{"formula": "Bi3Sc10Te3", "sg": "P-62m, #189", "xc": "DFT-r2SCAN", "ΔE_f [eV/atom]": -0.81}
{"formula": "Ga4PtIr3Sr2", "sg": "P-4m2, #115", "xc": "DFT-r2SCAN", "plasma frequency ω_p [eV]": 3.83, "square root of the mean-square Fermi velocity [×10⁵ m/s]": 5.37, "λ × ρ_0 [×10⁻¹⁶ Ω m²]": 18.6, "lowest free-carrier plasma energy [eV]": 3.09, "maximum Drude plasma frequency [eV]": 4.15, "ρλ along the most favorable axis [×10⁻¹⁶ Ω m²]": 15.6}
{"formula": "SnCa6Ge2", "sg": "Immm, #71", "xc": "DFT-r2SCAN", "plasma frequency ω_p [eV]": 2.13, "square root of the mean-square Fermi velocity [×10⁵ m/s]": 5.33, "λ × ρ_0 [×10⁻¹⁶ Ω m²]": 70.6, "lowest free-carrier plasma energy [eV]": 0.97, "maximum Drude plasma frequency [eV]": 3.39, "ρλ along the most favorable axis [×10⁻¹⁶ Ω m²]": 33.9}
{"formula": "CuCaBaF6", "sg": "Imma, #74", "xc": "DFT-r2SCAN", "net magnetization [μ_B/atom]": 0.00}
{"formula": "CuNiBaSi", "sg": "P-6m2, #187", "xc": "DFT-r2SCAN", "ΔE_f [eV/atom]": -0.37}
{"formula": "La3CaN", "sg": "Pm-3m, #221", "xc": "r2SCAN+rVV10", "Im ε_inter at ħω = 0.5 eV": 28, "Im ε_inter at ħω = 0.75 eV": 19, "Im ε_inter at ħω = 1 eV": 15, "Im ε_inter at ħω = 1.25 eV": 18, "Im ε_inter at ħω = 1.5 eV": 22, "Im ε_inter at ħω = 2 eV": 13}
{"formula": "HgCsTe2", "sg": "Cccm, #66", "xc": "r2SCAN+rVV10", "wavelength of the reflectance dip [nm]": 440, "reflectance at the dip [%]": 25}
{"formula": "PaNi2TeO8", "sg": "Cmmm, #65", "xc": "r2SCAN+U", "net magnetization [μ_B/atom]": 0.25}
{"formula": "GaCd2NaTe4", "sg": "I-42m, #121", "xc": "r2SCAN+rVV10", "mean Na Bader volume [Å³]": 10.8, "mean Cd Bader volume [Å³]": 25.0, "mean Ga Bader volume [Å³]": 17.7, "mean Te Bader volume [Å³]": 48.5}
{"formula": "GaCu2S3", "sg": "Imm2, #44", "xc": "DFT-r2SCAN", "ΔE_f [eV/atom]": -0.58}
{"formula": "ZnMgSi2P4", "sg": "I-4, #82", "xc": "DFT-r2SCAN", "per-atom electron population of the occupied Zn(3d) states": 10, "VBM-referenced center of mass of the occupied Zn 3d partial DOS [eV]": -6.57, "per-atom electron population of the occupied Si(3p) states": 2.4, "per-atom electron population of the occupied P(3p) states": 4.2, "VBM-referenced center of mass of the occupied P 3p partial DOS [eV]": -2.66}
{"formula": "Ga3Cu4MgLa2", "sg": "P-4m2, #115", "xc": "DFT-r2SCAN", "unscreened Drude plasma energy [eV]": 3.96, "lowest of the three principal unscreened plasma energies [eV]": 3.26, "lowest plasmon frequency [eV]": 12.82, "Q_LSP (−ε′/ε″) at 633 nm": 0.45, "opaque-surface solar absorptance α_sol [%]": 37, "daylight transmittance of a 10 nm film [%]": 34}